compound & space group & case & functional & result \\
\hline
Au3Ba4 & C2/m, #12 & - & HISS & density of states within about 0.4 eV of the Fermi energy 0.601 states/eV per atom \\
Pt4Ni3 & R3 & neutral Pt-on-Ni antisite, 28-atom cell & r2SCAN & density of states within about 0.4 eV of the Fermi energy 1.028 states/eV per atom; spin polarization near the Fermi level -49.81 %; net μ_spin per cell 16.11 μB; maximum spin magnetic moment on a single atom 1.017 μB \\